First-principles data

r2SCAN+D3(BJ)-ATM predicts that the neutral point defect Ta_Rh in Rh3Ta4 (space group P6/mmm) (28-atom cell, Ta-rich) (remark: doubtful: it includes the strain energy of another functional's geometry) has a formation energy of 0.24 eV. SCAN+rVV10 predicts that a neutral Rh vacancy in Zr6RhSn (space group Pm-3) (32-atom cell, from the pure elements) (remark: doubtful: it includes the strain energy of another functional's geometry) has a formation energy of 4.03 eV. PET-OMat-S (machine-learned potential) gives a neutral V-on-Ni antisite in VNiGa (space group I4mm) (27-atom cell, from the pure elements) a formation energy of 0.97 eV. r2SCAN meta-GGA predicts that a neutral Zr-on-Nb antisite in Zr4NbN4 (space group I4/m) (36-atom cell, from the pure elements) has a formation energy of -0.60 eV. r2SCAN+rVV10 gives the neutral point defect Va_Ni (next to 2 Mo and 10 Ni) in Ni8Mo (space group I4/mmm) (27-atom cell, Mo-rich) (remark: doubtful: it includes the strain energy of another functional's geometry) a formation energy of 1.72 eV. PET-OMAD-S (machine-learned potential) gives a neutral Sb-on-In antisite in InGa3P3Sb (space group Pmm2) (32-atom cell, from the pure elements) a formation energy of 1.27 eV. r2SCAN meta-GGA predicts that a neutral Ge vacancy in Pt4Pd5Ge4 (space group P-1) (26-atom cell, from the pure elements) has a formation energy of 1.87 eV. HSE06 hybrid DFT predicts that a neutral Mg vacancy (4-fold site) in SrMg2Sn2 (space group P4/nmm) (30-atom cell, from the pure elements) (remark: doubtful: it includes the strain energy of another functional's geometry) has a formation energy of 1.79 eV. DFT (PBEsol) predicts that the neutral point defect Va_Mg (site 4 of 5) in InAgMg14 (space group P4/mmm) (32-atom cell, from the pure elements) (remark: doubtful) has a formation energy of 0.97 eV. MACE-MPA-0 (machine-learned potential) predicts that the neutral point defect Nb_Ba (site 1 of 2) in NbBiBa2O6 (space group R3) (30-atom cell, from the pure elements) (remark: doubtful: the cells may differ in a second way, such as a distortion that only some of them made, so their differences needn't come from the stated change) has a formation energy of 2.53 eV. LAK gives the neutral point defect Zr_i in ZrCs2Cl6 (space group Fm-3m) (36-atom cell, from the pure elements) (remark: doubtful: it includes the strain energy of another functional's geometry) a formation energy of 1.96 eV. HSE06 hybrid DFT predicts that the neutral point defect Va_Ba in Sn5Ga3Ba2 (space group P-4m2) (30-atom cell, from the pure elements) (remark: doubtful: it includes the strain energy of another functional's geometry) has a formation energy of 2.64 eV. DFT (PBEsol) gives the neutral point defect Va_Zn (site 3 of 7) in ordered Mg0.125Zn0.875S0.625Se0.375 (space group P3m1) (48-atom cell, from the pure elements) a formation energy of 3.90 eV. SevenNet-0 (machine-learned potential) predicts that the neutral point defect Va_O (site 2 of 4) in BiCd2AsO6 (space group Cmc2_1) (40-atom cell, from the pure elements) has a formation energy of 2.02 eV. DFT (PBEsol) predicts that the neutral point defect Zn_i in Ga4ZnSr2Ge3 (space group P-4m2) (40-atom cell, from the pure elements) has a formation energy of 1.76 eV. SCAN+rVV10 predicts that a neutral Ti-on-Ag antisite in TiAgAl2 (space group P4/mmm) (32-atom cell, from the pure elements) (remark: doubtful: it includes the strain energy of another functional's geometry) has a formation energy of 0.09 eV. DFT (PBEsol) gives the neutral point defect H_i in W3Ta13 (space group Amm2) (32-atom cell, W-rich) a formation energy of -0.56 eV. MS2 gives the neutral point defect Va_P (next to 3 Hf and 6 Os) in OsHfP (space group P31m) (27-atom cell, from the pure elements) (remark: doubtful: it includes the strain energy of another functional's geometry) a formation energy of 1.19 eV. DFT (PBEsol) gives the neutral point defect Va_Rh in RhMg2Ca (space group Pnma) (32-atom cell, from the pure elements) a formation energy of 1.50 eV. r2SCAN+rVV10 gives the neutral point defect Au_Sn (4-fold site) in Sn12AuPd6 (space group R-3) (38-atom cell, from the pure elements) (remark: doubtful: it includes the strain energy of another functional's geometry) a formation energy of 0.46 eV. SevenNet-l3i5 (machine-learned potential) gives the neutral point defect Va_F (4-fold site) in CaF2 (space group P-62m) (54-atom cell, Ca-rich) a formation energy of 0.04 eV. PET-OMAD-S (machine-learned potential) predicts that the neutral point defect Va_S (site 2 of 3) in Sn3TiS7Se (space group R3m) (24-atom cell, from the pure elements) (remark: doubtful) has a formation energy of 1.14 eV. DFT-LDA gives the neutral point defect Si_Pt (site 4 of 4) in Pd3Pt4TiSi8 (space group Pm) (32-atom cell, from the pure elements) (remark: doubtful: it includes the strain energy of another functional's geometry) a formation energy of 2.69 eV. r2SCAN meta-GGA gives a neutral C interstitial in Pd4Bi3 (space group I4/mmm) (35-atom cell, Pd-rich) (remark: doubtful) a formation energy of 3.98 eV. DFT-LDA gives the neutral point defect Va_O (2-fold site) in AlLiSi2O6 (space group C222) (40-atom cell, from the pure elements) (remark: doubtful: it includes the strain energy of another functional's geometry) a formation energy of 6.05 eV. DFT (PBEsol) gives the neutral point defect H_i in Al2GaAg3 (space group Pmmn) (24-atom cell, from the pure elements) a formation energy of 0.79 eV. PET-OMat-S (machine-learned potential) gives the neutral point defect Va_Mo (next to 6 Te) in MoTaSe2Te2 (space group P3m1) (36-atom cell, from the pure elements) (remark: doubtful: it includes the strain energy of another functional's geometry) a formation energy of 2.98 eV. r2SCAN-L predicts that the neutral point defect Va_Ag (site 2 of 2) in InAg4Sc5 (space group P4/mmm) (40-atom cell, from the pure elements) (remark: doubtful: it includes the strain energy of another functional's geometry) has a formation energy of 1.34 eV. DFT-LDA predicts that the neutral point defect Va_P (site 5 of 5) in ordered In0.125Ga0.875P0.625As0.375 (space group Cm) (32-atom cell, from the pure elements) (remark: doubtful: it includes the strain energy of another functional's geometry) has a formation energy of 3.26 eV. MACE-MPA-0+D3(BJ) (machine-learned potential) predicts that the neutral point defect Va_Se (site 5 of 7) in SnHf3SSe7 (space group P3m1) (36-atom cell, from the pure elements) has a formation energy of 3.15 eV. HSE06 hybrid DFT gives the neutral point defect Cu_Ag in Al3CuAg2W2 (space group P4mm) (32-atom cell, from the pure elements) (remark: doubtful: it includes the strain energy of another functional's geometry) a formation energy of -0.46 eV. PBEsol+D3 gives the neutral point defect Va_Al (next to 8 Al and 4 Cu) in Al7Cu (space group P1) (32-atom cell, Al-rich) (remark: doubtful: it includes the strain energy of another functional's geometry) a formation energy of 0.77 eV.